{"compound": "Zr4Co2In5", "space_group": "P2/m", "system": "(001) surface", "method": "DFT (r2SCAN)", "surface formation energy [J m-2]": 1.3}
{"compound": "Co-Nb-Ga compound Co2NbGa", "space_group": "Fm-3m", "system": "(110) slab", "method": "DFT (r2SCAN)", "surface formation energy [J m-2]": 2.5}
{"compound": "iron monoaluminide (FeAl)", "space_group": "P4/mmm", "system": "(100) slab", "method": "DFT (r2SCAN)", "surface formation energy [J m-2]": 2.3}
{"compound": "nickeline (nickel arsenide)", "system": "(20-21) slab, NM calculation", "method": "r2SCAN+rVV10", "surface formation energy [J m-2]": 1.2}
{"compound": "copper magnesium iron oxide (Cu3MgFe2O8)", "space_group": "R-3m", "system": "(11-23) slab", "method": "DFT (r2SCAN)", "surface formation energy [J m-2]": 1.3}
{"compound": "tin telluride (SnTe)", "space_group": "Pnma", "system": "(100) slab", "method": "r2SCAN+rVV10", "surface formation energy [J m-2]": 0.2}
{"compound": "Th6Mn23", "space_group": "Fm-3m", "system": "(110) surface", "method": "DFT (r2SCAN)", "surface formation energy [J m-2]": 1.6}
{"compound": "ZnSn(BO3)2 (0001) surface", "space_group": "R-3", "method": "DFT (r2SCAN)", "remark": "may be polar", "surface formation energy [J m-2]": 2.2}